DFT results

HSE06 hybrid DFT predicts that Na<sub>9</sub>U<sub>3</sub>Si<sub>4</sub>O<sub>20</sub>F<sub>2</sub> (space group P2/m) has a computed least direct gap of 2.01 eV. HSE06 hybrid DFT gives ordered Cd<sub>0.5</sub>Zn<sub>0.5</sub>S (space group Pmc2<sub>1</sub>) a computed least direct gap of 2.62 eV and a computed band gap with spin-orbit coupling of 2.61 eV. HSE06 hybrid DFT gives InF (indium(I) fluoride) (space group Aem2) a computed least direct gap of 2.18 eV and a computed band gap with spin-orbit coupling of 1.56 eV. HSE06 hybrid DFT gives Li<sub>2</sub>Mg<sub>3</sub>PuO<sub>6</sub> (space group C2/m) a computed least direct gap of 3.64 eV. HSE06 hybrid DFT predicts that KLiUSe3 (space group Cmcm) has a computed least direct gap of 2.38 eV. r2SCAN+rVV10 predicts that KGe<sub>3</sub>AsP<sub>2</sub> (space group Pmc2<sub>1</sub>) has a computed least direct gap of 1.57 eV. HSE06 hybrid DFT predicts that C<sub>18</sub>H<sub>18</sub>N<sub>2</sub>S<sub>2</sub> (space group Cc) has a computed least direct gap of 3.74 eV and a computed band gap with spin-orbit coupling of 3.74 eV. HSE06 hybrid DFT gives NaTlMgF6 (space group P42nm) a computed least direct gap of 5.57 eV, a computed band gap with spin-orbit coupling of 5.44 eV and a computed least direct gap with spin-orbit coupling of 5.55 eV.